r²SCAN+U, with HSE06's ε∞ gives Li8CoO6 in P63cm a wavenumber of the highest vibrational mode at the Brillouin zone center with TO–LO splitting of 762 cm-1.
r²SCAN+U, with HSE06's ε∞ gives rhombohedral BiFeO3 in R3c a wavenumber of the highest vibrational mode at the Brillouin zone center with TO–LO splitting of 654 cm-1 and a static birefringence Δn(0) of 1.856.
r²SCAN+U, with HSE06's ε∞ gives GeV<sub>3</sub>O<sub>9</sub> in #9 a wavenumber of the highest vibrational mode at the Brillouin zone center with TO–LO splitting of 1020 cm-1 and a refractive index for light polarised along the slowest principal axis of 2.07.
r²SCAN+U, with PBEsol+U's ε∞ gives β-iron(II) molybdate a wavenumber of the highest vibrational mode at the Brillouin zone center with TO–LO splitting of 985 cm-1 and a refractive index for light polarised along the slowest principal axis of 2.16.
r²SCAN+U, with HSE06's ε∞ gives NiMg<sub>3</sub>O<sub>4</sub> in #221 a wavenumber of the highest vibrational mode at the Brillouin zone center with TO–LO splitting of 681 cm-1.
r²SCAN+U, with HSE06's ε∞ gives MnMgGe<sub>2</sub>O<sub>6</sub> in #146 a wavenumber of the highest vibrational mode at the Brillouin zone center with TO–LO splitting of 730 cm-1 and a static birefringence Δn(0) of 0.15.
r²SCAN, with HSE06's ε∞ gives Cu<sub>2</sub>Sr<sub>3</sub>O<sub>4</sub>Cl<sub>2</sub> in #139 a wavenumber of the highest vibrational mode at the Brillouin zone center with TO–LO splitting of 597 cm-1.
r²SCAN+rVV10, with HSE06's ε∞ gives Ti2Si2O7 in C2/m a wavenumber of the highest vibrational mode at the Brillouin zone center with TO–LO splitting of 1257 cm-1.
r²SCAN+rVV10, with HSE06's ε∞ gives BaFeF4 in Cmc21 a wavenumber of the highest vibrational mode at the Brillouin zone center with TO–LO splitting of 539 cm-1.
r²SCAN+U, with HSE06's ε∞ gives NiMgSiO<sub>4</sub> in #62 a wavenumber of the highest vibrational mode at the Brillouin zone center with TO–LO splitting of 1065 cm-1.
r²SCAN+U, with HSE06's ε∞ predicts that V6O11 in P-1 has a wavenumber of the highest vibrational mode at the Brillouin zone center with TO–LO splitting of 827 cm-1 and a refractive index for light polarised along the slowest principal axis of 2.78.
r²SCAN+U, with HSE06's ε∞ gives Ti<sub>3</sub>Mn<sub>2</sub>O<sub>8</sub> in #12 a wavenumber of the highest vibrational mode at the Brillouin zone center with TO–LO splitting of 758 cm-1 and a static birefringence Δn(0) of 2.96.